{"compound": "rhombohedral Ag₂ZrTeO₆", "space_group": "R3̄, No. 148", "method": "r2SCAN with spin–orbit coupling", "spin-orbit-induced spin splitting in the valence band [meV]": 0.00, "valence-band spin-splitting coefficient α [eV Å]": 0.00, "conduction-electron spin splitting [meV]": 0.00, "spin-splitting parameter α of the conduction band [eV Å]": 0.00}
{"compound": "triclinic C₁₃H₁₀CrO₅S", "space_group": "P1̄, No. 2", "method": "r2SCAN with spin–orbit coupling", "spin-orbit-induced spin splitting in the valence band [meV]": 0.00, "valence-band spin-splitting coefficient α [eV Å]": 0.00, "conduction-electron spin splitting [meV]": 0.00, "spin-splitting parameter α of the conduction band [eV Å]": 0.00}
{"compound": "monoclinic C₁₁H₉BrN₄S", "space_group": "Pc, No. 7", "method": "r2SCAN with spin–orbit coupling", "spin-orbit-induced spin splitting in the valence band [meV]": 1, "conduction-electron spin splitting [meV]": 0.00}
{"compound": "C8H8BrClO", "space_group": "P21/c", "method": "r2SCAN with spin–orbit coupling", "spin-orbit-induced spin splitting in the valence band [meV]": 0.00, "valence-band spin-splitting coefficient α [eV Å]": 0.00, "conduction-electron spin splitting [meV]": 0.00, "spin-splitting parameter α of the conduction band [eV Å]": 0.00}
{"compound": "monoclinic Ca(XeF₂)₄(AsF₆)₂", "space_group": "P2₁, No. 4", "method": "r2SCAN with spin–orbit coupling", "spin-orbit-induced spin splitting in the valence band [meV]": 18, "valence-band spin-splitting coefficient α [eV Å]": 0.09, "conduction-electron spin splitting [meV]": 0.00}
{"compound": "Al(SeO4)F", "space_group": "C2/c", "method": "r2SCAN with spin–orbit coupling", "spin-orbit-induced spin splitting in the valence band [meV]": 0.00, "valence-band spin-splitting coefficient α [eV Å]": 0.00, "conduction-electron spin splitting [meV]": 0.00, "spin-splitting parameter α of the conduction band [eV Å]": 0.00}
{"compound": "tetragonal Fr₅CuO₂Se", "space_group": "P4/mmm, No. 123", "method": "r2SCAN with spin–orbit coupling", "spin-orbit-induced spin splitting in the valence band [meV]": 0.00, "valence-band spin-splitting coefficient α [eV Å]": 0.00, "conduction-electron spin splitting [meV]": 0.00, "spin-splitting parameter α of the conduction band [eV Å]": 0.00}
{"compound": "orthorhombic C₂H₈Br₂N₂Zn", "space_group": "Ima2, No. 46", "method": "r2SCAN with spin–orbit coupling", "spin-orbit-induced spin splitting in the valence band [meV]": 28, "valence-band spin-splitting coefficient α [eV Å]": 0.16, "conduction-electron spin splitting [meV]": 3}
{"compound": "monoclinic CdReO₄F", "space_group": "C2/m, No. 12", "method": "r2SCAN with spin–orbit coupling", "spin-orbit-induced spin splitting in the valence band [meV]": 0.00, "valence-band spin-splitting coefficient α [eV Å]": 0.00, "conduction-electron spin splitting [meV]": 0.00, "spin-splitting parameter α of the conduction band [eV Å]": 0.00}
{"compound": "monoclinic Sr₂LaGa₁₁O₂₀", "space_group": "Cm, No. 8", "method": "r2SCAN with spin–orbit coupling", "spin-orbit-induced spin splitting in the valence band [meV]": 0.00, "conduction-electron spin splitting [meV]": 0.00}
{"compound": "trigonal Ag₆Mo₂O₇ClF₃", "space_group": "P3m1, No. 156", "method": "r2SCAN with spin–orbit coupling", "spin-orbit-induced spin splitting in the valence band [meV]": 22, "conduction-electron spin splitting [meV]": 0.00}
{"compound": "hexagonal Rb₂GeSi₃O₉", "space_group": "P6₃/m, No. 176", "method": "r2SCAN with spin–orbit coupling", "spin-orbit-induced spin splitting in the valence band [meV]": 0.00, "valence-band spin-splitting coefficient α [eV Å]": 0.00, "conduction-electron spin splitting [meV]": 0.00, "spin-splitting parameter α of the conduction band [eV Å]": 0.00}